First-principles data

Calculations on a Cr substitutional on Zn in wurtzite ZnO (space group P63mc, no. 186) (charge +1, 3 unpaired electrons, no free-carrier scattering, averaged over directions) with PBEsol (partly with r²SCAN force constants) + T-matrix and Boltzmann transport (remark: the same calculation in r2SCAN missed its lab check on dopants that give free carriers; the defect's scattering is probably a little low; leaves out scattering by the defect's spin or reorientation; the force constants are rough; sensitive to a small gap between the defect's levels) yield a critical defect concentration for a 10% drop in κL at room temperature of 1.3e+19 per cm³ and a critical defect concentration for a 50% drop in κL at room temperature of 1.9e+20 per cm³. With PBEsol (partly with r²SCAN force constants) + T-matrix and Boltzmann transport, we obtain for an Al interstitial in alpha-Ga2O3 (charge +3, no free-carrier scattering, averaged over directions) (remark: the same calculation in r2SCAN missed its lab check on dopants that give free carriers; the defect's scattering is probably a little low) a critical defect concentration for a 10% drop in κL at room temperature of 2.6e+19 per cm³ and a critical defect concentration for a 50% drop in κL at room temperature of 4.6e+20 per cm³. Calculations on a Nb substitutional on Si in 4H-SiC (4H polytype, quasi-cubic (k) Si site, neutral, 1 unpaired electron, averaged over directions) with HSE06 (partly with r²SCAN force constants) + T-matrix and Boltzmann transport (remark: the same calculation in r2SCAN missed its lab check; leaves out scattering by the defect's spin or reorientation; rough, as its electronic state depends on the k-points; the force constants are rough) yield a critical defect concentration for a 10% drop in κL at room temperature of 1.1e+18 per cm³ and a critical defect concentration for a 50% drop in κL at room temperature of 2.3e+19 per cm³. Calculations on an Au substitutional on In in bixbyite In2O3 (S6-symmetric In site, neutral) with r²SCAN + T-matrix and Boltzmann transport (remark: this method missed its lab check) yield a critical defect concentration for a 10% drop in κL at room temperature of 7.5e+19 per cm³. With HSE06 (partly with r²SCAN force constants) + T-matrix and Boltzmann transport, we obtain for Nb on a lattice site in diamond-cubic Ge (neutral, 1 unpaired electron, Nb relaxed off the site, like an interstitial beside a vacancy) (remark: the same calculation in r2SCAN missed its lab check; leaves out scattering by the defect's spin or reorientation; rough, as its electronic state depends on the k-points) a critical defect concentration for a 10% drop in κL at room temperature of 5e+18 per cm³ and a critical defect concentration for a 50% drop in κL at room temperature of 8e+19 per cm³. Calculations on a vanadium substitutional on In in ZnInGaO4 (zinc indium gallium oxide) (space group R3m, no. 160) (ordered model, charge +2, no free-carrier scattering, averaged over directions) with r²SCAN + T-matrix and Boltzmann transport (remark: this method missed its lab check on dopants that give free carriers; the defect's scattering is probably a little low; the change in the bonds probably reaches beyond the atoms calculated; the real, disordered material conducts heat much less well) yield a critical defect concentration for a 50% drop in κL at room temperature of 4.8e+20 per cm³.